HSE06 hybrid DFT predicts that a Ga vacancy near the interface of Al2O3 on GaN(0001) (GaN side of interface 2, the N-face (000$\bar{1}$) of GaN facing Al$_{2}$O$_{3}$, 1.6 Å in, 4 N neighbours) (remark: one site in one model; shallow levels aren't counted; the defect moves or rebonds away from this site) has a lowest-energy charge state with the Fermi level at the GaN valence band edge of 4 e and a favored charge state under n-type-limit conditions, E$_{F}$ = E$_{C}$ of GaN of -3 e. HISS gives V_N near the interfaces of Si$_{3}$N$_{4}$ on polar-terminated GaN (GaN side of interface 1, the Ga-face (0001) of GaN facing Si$_{3}$N$_{4}$, 3.9 Å in, 4 Ga neighbours) (remark: one site in one model; shallow levels aren't counted) a lowest-energy charge state with the Fermi level at the GaN valence band edge of 3 e and a favored charge state under n-type-limit conditions, E$_{F}$ = E$_{C}$ of GaN of -1 e. r2SCAN meta-GGA predicts that an N vacancy near the interface of SiO2 on GaN(1-100) (4.4 Å into the GaN from interface 2, at a site bonded to 4 Ga) (remark: one site in one model; shallow levels aren't counted) has a lowest-energy charge state with the Fermi level at the GaN valence band edge of 1 e and a favored charge state under n-type-limit conditions, E$_{F}$ = E$_{C}$ of GaN of 0.00 e.